Calculated properties

According to DD-PBE0 on HSE06 geometries, a complex of a B substitutional on Ga and an interstitial F atom (B_{Ga}–F_{i}) in GaN (gallium mononitride) (charge 0, spin 1/2, about Cs symmetry, nucleus: Ga with 4 N at 1.90 to 1.96 Å, 4.41 Å from the atom with the most spin, mean of 2 alike) (remark: the isotropic part lacks core polarization) has a ⁶⁹Ga isotropic hyperfine coupling of 22.7 MHz and a dipolar hyperfine coupling T(⁶⁹Ga) (A∥ = A_iso + 2T) of 3.47 MHz.